DFT results

Pb2Sn4Te3Se3 [C2/m, monoclinic]; DFT-LDA (remark: doubtful: it includes the strain energy of another functional's geometry); energy relative to the composition-weighted average of PbSn2Te3 and PbSn2Se3 in their Immm forms 14.35 meV per atom